Simulation summary

## single oxygen vacancy with an added NH unit near the amorphous Al2O3/amorphous InGaZnO4 heterointerface, at a depth of 0.7 Å in amorphous InGaZnO4 from interface 2
HSE06 results
remark: one site in one model; the passivant doesn't stay bonded at the defect; includes a wider rearrangement of the stack; this method missed its lab check
Fermi level above the amorphous InGaZnO4 VBM at which charge states +2 and 0 have equal formation energy: 1.46 eV

## gas-phase formation of TiCl4 and CH4 from Ti(CH3)Cl3 and HCl by protonolysis
transition-state theory with Eckart tunneling on PW6B95-D3(BJ)//ωB97X-D3(BJ) results
remark: the same calculation in ωB97M-V missed its lab check on rates
log10 k at 100 °C (high-pressure limit, k in cm³ molecule⁻¹ s⁻¹): -21.1
log10 k at 200 °C (high-pressure limit, k in cm³ molecule⁻¹ s⁻¹): -19.5
log10 k at 300 °C (high-pressure limit, k in cm³ molecule⁻¹ s⁻¹): -18.4
log10 k at 400 °C (high-pressure limit, k in cm³ molecule⁻¹ s⁻¹): -17.7

## wurtzite OZn [#186], La_Zn defect, q = +1, defect density 1×10²⁰ cm⁻³, without phonon-carrier scattering, orientational average
r2SCAN + T-matrix and Boltzmann transport results
remark: this method missed its lab check on dopants that give free carriers; the defect's scattering is probably a little low
lattice thermal conductivity at room temperature with defect scattering from force-constant changes only: 29.1 W m-1 K-1

## AlN(0001) with 75% of the surface Al atoms bearing NH2 and 25% bearing NH3, methoxo(methyl)bis(methylcyclopentadienyl)hafnium adsorbed, surface cell area 1.00 nm²
optB88-vdW//r2SCAN+rVV10 results
remark: not checked against measurements; the polar slab has an unscreened field
energy of molecular adsorption, with negative values meaning bound: -1.04 eV

## a free-standing (111) film of 5 cation layers cut from polar orthorhombic (Pca21) Hf0.5Zr0.5O2, polar axis c, Hf and Zr in alternate planes, with 2 × (OH⁻ added on the positive face and H⁺ added on the negative face) per 45 Å² cell
one-shot HSE06 on r2SCAN+rVV10 orbitals and geometries results
remark: not checked against measurements; it may have no barrier to the lower form; sensitive to the arrangement of H; only metastable
ionisation energy change ΔIE from the bare film (bulk band-edge reference, two-face average): -1.69 eV

## cleavage of the Si–Ge bond by HF in water for the Si(GeH3)2(OH)-GeH3 cluster model of SiGe, extra explicit waters: 3, etchant: 1 M, mechanism: associative
LC-ωPBE-D3(BJ)/SMD//B3LYP-D4 results
remark: this method missed its lab check; in ωB97M-V/SMD it lies below a neighboring minimum, so is no barrier from that side
Gibbs energy change at 25 °C on going from the separated reactants to transition state 1 (Si-F formation accompanied by 2 H transfers): 61.8 kJ mol⁻¹
free energy of the third transition state (2 hydrogen transfers) relative to the isolated reactants at 25 °C: 72.9 kJ mol⁻¹

## amorphous gallium zinc oxide with an atomic Ga:Zn ratio of 1:2, Zn atom (neighbours O at 1.82, 1.93 and 2.05 Å; nearest metal Zn at 2.51 Å; 2.3 Å from the defect) at an O vacancy (charge +1; the missing O was bonded to 1 Ga and 3 Zn; nearest metals Zn at 2.0 Å, Zn at 2.1 Å, Zn at 2.3 Å, Zn at 3.0 Å and Ga at 3.0 Å)
r2SCAN results
remark: not checked against measurements; a learned potential made the glass; the isotropic part lacks core polarization; this form is never the stable one in HSE06
isotropic part of the ⁶⁷Zn hyperfine interaction: 86.0 MHz
zinc-67 principal hyperfine parameter A of smallest magnitude: 76.0 MHz
principal ⁶⁷Zn hyperfine coupling constant of intermediate magnitude: 81.0 MHz
principal ⁶⁷Zn HFCC (largest in magnitude): 103 MHz

## gas-phase dissociative ionization e⁻ + InMe(NH3) → InMe + NH3⁺ + 2 e⁻
ωB97M-V//ωB97X-D3(BJ) results
remark: not checked against measurements
minimum energy thermochemically required for the reaction at 0 K: 10.44 eV

## gas-phase dissociative electron attachment e⁻ + B(SiMe3)Cl2 → BCl2⁻ + SiMe3
r2SCAN-D4//ωB97X-D3(BJ) results
remark: not checked against measurements
minimum energy thermochemically required for the reaction at 0 K: 2.42 eV

## monoclinic HfO2 [P21/c], Ta on Hf's site next to interstitial N, charge 0, at a 3-fold site of O, C1 symmetry, atom: the defect's N, with 1 O, 1 Ta and 2 Hf as neighbours
r2SCAN results
Einstein frequency along the stiffest axis (all other atoms fixed): 795 1/cm
single-atom vibrational frequency along the axis of intermediate stiffness with all other atoms frozen: 577 1/cm
lowest principal Einstein frequency of the atom with the rest of the lattice held fixed: 440 1/cm

## S replacing Ni at the (101) twin boundary in NiSi with the MnP structure, Γ = 1/1.01 atoms/nm²
r2SCAN results
remark: not checked against measurements; the fracture surfaces are metastable
Rice-Wang change in work of separation per solute atom, solute left in its as-cleaved position (negative if embrittling): -2.39 eV
work of separation with solute minus that without, per area (solute not moved to another surface site after cleavage): -0.38 J m⁻²
as-cleaved fracture-surface segregation energy relative to substitutional solute in bulk NiSi (negative = attractive): -4.23 eV

## amorphous In-Ga-Zn-O (In:Ga:Zn = 1:4:1), O atom (bonded to 3 Ga; 2.35 Å from the defect) at interstitial H (charge -1; as a hydroxyl; nearest metals Ga at 2.4 Å, Ga at 2.5 Å, Ga at 2.9 Å, In at 3.1 Å and Ga at 3.3 Å)
r2SCAN results
remark: not checked against measurements; a learned potential made the glass; metals trap two of the electrons, and in HSE06 such forms are almost never as stable as charge +1; without the cell's charged background, about 0.2 eV higher per unit of positive charge; with the core hole its sign may differ
initial-state O 1s core-level shift (CLS) from the mean O binding energy in the defect-free film: -0.82 eV
O 1s binding energy shift without final-state effects, relative to the same atom in the absence of the defect: -0.06 eV

## gas-phase electron-impact dissociative ionization RhCl2(OH) + e⁻ → OH⁺ + RhCl2 + 2e⁻
CCSD(T)//ωB97X-D3(BJ) results
remark: not checked against measurements; a large triples correction; a ground state's spin is unsure
minimum energy thermochemically required for the reaction at 0 K: 15.23 eV

## amorphous In-Ga-Zn-O (In:Ga:Zn = 10:1:1), O atom (bonded to 4 In at 2.11 to 2.30 Å) (the lower in coupling of 2 such), pristine, quenched model 3
LAK on r2SCAN geometries results
remark: such values missed their lab check; a learned potential made the glass
¹⁷O quadrupolar coupling constant C_Q: 1.20 MHz

## Cl-covered Si(001)-2×1, with one P atom just under the site, reaction H(g) + Cl* → HCl(g) (abstraction by a radical) at a surface Si atom, 2.36 nm² cell
RPBE//r2SCAN+rVV10 results
remark: r2SCAN+rVV10 missed its lab check on barriers
energy barrier measured from the adsorbed state: 0.13 eV
ETS relative to separated reactants: 0.22 eV
backward barrier from the adsorbed products: 1.98 eV
energetic span of the reaction path, desorption included (largest rise from any state to a later one): 0.22 eV

## 4H-CSi, F_i-F_i, energetically preferred configuration in each charge state
DD-r2SCAN results
remark: the pair may not be bound; not checked against measurements
Ω_rel for q = -2 with EF at the valence-band maximum: 17.9 Å^3
V_rel (q = -2, EF = CBM): 16.9 Å^3
formation energy shift per percent of tensile biaxial (001) strain, q = -2, at EF = EV: -386 meV/%
formation energy strain slope, uniaxial tension ∥ [100], q = -2, EF − E_VBM = 0: -154 meV/%

## β-Si3N4(0001) with 6.0 F and 6.0 NH per nm², recoil ejection of SiF from the surface, SiF launched as a whole along the outward normal, its Si having 3 bonds to surface N and lying 1.28 Å below the outermost atom, 1.50 nm² surface cell, T = 0 K
PBEsol on r2SCAN geometries results
remark: not checked against measurements
single-point removal energy of neutral SiF with no geometry optimization: 13.35 eV

## Si(100)-(2×1):H with one H on each dimer atom, etch step (*Si)2(*SiH)SiF + H2O(g) → (*Si)(*SiH)SiF(OH) + *SiH (H2O breaking the Si-Si back bond), 1.18 nm² supercell
HSE06-D3(BJ)//r2SCAN+rVV10 results
remark: r2SCAN+rVV10 missed its lab check on barriers
energy barrier from the adsorbed state: 1.46 eV
transition state energy with respect to the separated reactants: 1.16 eV
Eb,rev: 1.42 eV
overall activation barrier (maximum energy increase from any state to a subsequent one): 1.46 eV

## Al(CH3)3F* → Al(CH3)3* + F* on W(110)
RPBE//rev-vdW-DF2 results
remark: a pose with a barely broken bond is lower; only an estimate, as no saddle converged
activation barrier relative to the adsorbed reactant: 0.12 eV

## a-SiO2 with a surface OH coverage of 4.1 per nm², reaction Ru(tmm)(CO)3 → Ru(tmm)(CO)2* + CO (Ru(tmm)(CO)3 = tricarbonyl(trimethylenemethane)ruthenium) at a full inhibitor layer of pivalic acid (bound by tBuCOOH + OH* → C5H9O2* + H2O; 2.8 per nm²), less one molecule per cell,, surface cell area 1.45 nm²
rev-vdW-DF2//r2SCAN+rVV10 results
remark: not checked against measurements; one patch of a glass that a learned potential made; the slab has a lower form
ETS relative to the separated reactants: 1.31 eV
reaction barrier from the adsorbed state: 1.95 eV
TS energy on the inhibited surface relative to that on the uninhibited surface, each at its best site: 0.22 eV
reaction energy before product desorption, relative to the separated reactants: 0.91 eV
reaction energy to the fully separated products, referenced to the separated reactants: 1.21 eV

## dissociative ionization of gas-phase CoHF by electron impact to give CoH⁺ + F + 2e⁻
ωB97M-V//ωB97X-D3(BJ) results
remark: not checked against measurements
minimum energy thermochemically required for the reaction at 0 K: 12.98 eV

## amorphous In-Ga-Zn-O (In:Ga:Zn = 3:2:1), In atom (bonded to 6 O at 2.13 to 2.29 Å), pristine, quenched model 2
HSE06 on r2SCAN geometries results
remark: such values missed their lab check, which had only other elements; a learned potential made the glass
¹¹⁵In C_Q: 149 MHz

## CHC(C)NCHC adsorbed on Ni(111)
r2SCAN+rVV10//rev-vdW-DF2 results
remark: the same calculation in rev-vdW-DF2 missed its lab check
ΔEf (vs. CH4(g), NH3(g), H2(g)): 8.66 eV

## pristine W(110) compared to a-SiO2 with a surface OH density of 4.1 per nm², initial uptake of isopropoxodimethylaluminium after the inhibitor acetylacetone (enol) (100 Pa; a layer with a one-molecule gap in each cell wherever it stays), precursor gas at 10 Pa
transition-state theory on r2SCAN+rVV10 (no better than guessing on published processes) results
remark: this method missed its lab check on sticking probabilities; first steps on ideal surfaces, not a film's selectivity; one patch of a glass that a learned potential made; the reference surface relaxed to a lower form; the slab has a lower form; this approach missed its lab check on selectivity; uptake on SiO2 may be too high; uptake on W(110) may be too high
log10(R_W(110)/R_SiO2) for uptake at 150 °C: 0.0
log10(R_W(110)/R_SiO2) for uptake at 250 °C: 0.0
log10(R_W(110)/R_SiO2) for uptake at 350 °C: 0.0

## a single Ir adatom on Cu(100) under 3% of biaxial tension
PBEsol results
remark: not checked against measurements
lowest hopping diffusion barrier: 1.266 eV
activation barrier for atomic exchange between the adatom and the surface layer: 0.365 eV

## erbium-doped Hf0.5Zr0.5O2 in the polar Pca2_1 phase, Er on 6.25% of cation sites with compensating V_O on 1.56% of O sites, fully relaxed, one Hf15Zr15Er2O63 SQS, uniform shift-across (SA) switching path through Pbcm, O passing through the cation planes
r2SCAN+rVV10 results
remark: this method missed its lab check; real films switch at far lower fields
intrinsic coercive field for forward switching, from the steepest slope of the energy path: 17.4 MV/cm
intrinsic Ec from the steepest slope of the path (backward): 15.8 MV/cm

## gaseous SeO2Br, name: bromodioxoselenium
binary-encounter-Bethe (BEB) theory on Hartree-Fock orbitals with an ωB97M-V threshold results
remark: not checked against measurements; its ionization threshold is unsure
total electron ionization cross section at 12 eV: 0.0557 Å²
total electron ionization cross section at 15 eV: 0.833 Å²
total electron ionization cross section at 20 eV: 2.65 Å²
total electron ionization cross section at 30 eV: 5.49 Å²
total electron ionization cross section at 50 eV: 8.06 Å²
total electron ionization cross section at 70 eV: 8.78 Å²

## Re_Zr in free-standing monolayer 1T-ZrS2
r2SCAN+rVV10 results
remark: such values missed their lab check
ε(-1/0) − Ev: 1.52 eV
Ec − ε(-1/0): 0.01 eV
(0/-1) charge transition level relative to the vacuum level: -5.28 eV
ε(-2/-1) − Ev: 1.90 eV
Ec − ε(-2/-1): -0.37 eV
(-1/-2) charge transition level relative to the vacuum level: -4.90 eV

## oxygen vacancy (V_O) in amorphous indium gallium zinc oxide with In:Ga:Zn = 1:2:1, 171-atom cell, configuration 5, Fermi energy at the conduction band edge, ½O2 reference
HSE06 (relaxed in HSE06) results
remark: a learned potential made the glass; not checked against measurements; corrected for the glass's own relaxation
ΔEf of the most stable configuration among the sites, q = +2: 2.95 eV
ΔEf of the most stable configuration among the sites, q = 0: 2.30 eV

## clean AlN(11-20) surface, reaction Mg (adatom) + Al (top layer) → Mg (top layer) + Al (adatom) (an adatom's exchange into the top layer), 1.07 nm² supercell
rev-vdW-DF2//r2SCAN+rVV10 results
remark: not checked against measurements
energy change of the reaction: 0.57 eV

## 1L-GaSe on polar 1L-Ga2Se3 (α-In2Se3 type), 1×1 GaSe on the octahedral side of a 1×1 polar layer, the latter strained to match with its dipole pointing away from the interface
rev-vdW-DF2 results
remark: not checked against measurements
interlayer binding energy: 17.01 meV Å⁻²
interlayer gap Δz between the interfacial atomic planes: 3.110 Å
V(top vacuum) − V(bottom vacuum): -1.007 V

## hydroxylated α-Al2O3(0001) slab bearing 15.3 bridging OH per square nanometer of surface, band of the bend of OH bonded to two Al (the highest in wavenumber of 3 such; 3 modes per cell) at the reacting site before the step O-H* + SiMe3(NMe2) → O-SiMe3* + HNMe2, 1.4 nm² surface cell
PBEsol results
remark: not checked against measurements; rough, from few k-points
IR intensity per cell summed over both in-plane directions: 550 km/mol